* Li2Tl2NpS4 [C2/m]: r2SCAN effective mass of electrons 4.20 m₀
* CaLaFe2O6 [Pmn21]: r2SCAN+U unsigned quadrupole coupling constant (QCC) of La 48.4 MHz, highest La NQR frequency 10.0 MHz
* La2Rh4GaSb3 [P-4m2], 121Sb Mössbauer spectrum: r2SCAN ⟨δ⟩ relative to InSb 2.11 mm/s
* C34H26O4 [P-1]: r2SCAN+rVV10 enthalpy of formation -0.07 eV/atom